| Crystal | Space group | Functional | Result |
|---|---|---|---|
| C26H18Cl6N2O2 | P-1 | r2SCAN+rVV10 | modulus of the nitrogen nuclear quadrupole coupling e²Qq/h 3.85 MHz; N NQR frequency ν_NQR (highest line) 2.92 MHz |
| LaNiN | P4₂/mmc | DFT (r2SCAN) | modulus of the nickel nuclear quadrupole coupling e²Qq/h 19.4 MHz; Ni NQR frequency ν_NQR (highest line) 9.83 MHz; principal EFG component Vzz at the N site -1.85 ×10²¹ V/m²; N-site field-gradient asymmetry parameter 0.65; modulus of the nitrogen nuclear quadrupole coupling e²Qq/h 0.917 MHz; N NQR frequency ν_NQR (highest line) 0.837 MHz |